Calculated properties

| crystal | symmetry | system | method | remark | E_bind (positive if bound) for p-type limit, E_F = E_v [eV] |
|---|---|---|---|---|---|
| quartz (O₂Si) | P3₂21 | magnesium at the silicon position paired with interstitial fluorine | HSE06 | Mg_Si–F_i(+2) can rearrange into a lower defect; the host may rearrange around Mg_Si–F_i(+2); Mg_Si–F_i can rearrange into a lower defect; the host may rearrange around Mg_Si(+1); a lower state of Mg_Si(+1) may be missing; F_i(+1) can rearrange into a lower defect; F_i can rearrange into a lower defect | 1.22 |